First-principles data

orthorhombic La$_{2}$Co$_{2}$GaC (#71)
functional: r²SCAN
remark: With all its spins parallel, the crystal lies 14 meV per spin above this order in r2SCAN, which is far less than in the model. So its spins don't follow the model, and none of these values can be relied on
paramagnetic Curie–Weiss temperature: -220 K

monoclinic Sr$_{3}$AgGa$_{3}$ (#12)
functional: r²SCAN
Ga–Ga nearest-neighbor distance: 2.48 angstrom
Ag–Ga nearest-neighbor distance: 2.73 angstrom
Sr–Ga nearest-neighbor distance: 3.28 angstrom
Sr–Ag nearest-neighbor distance: 3.32 angstrom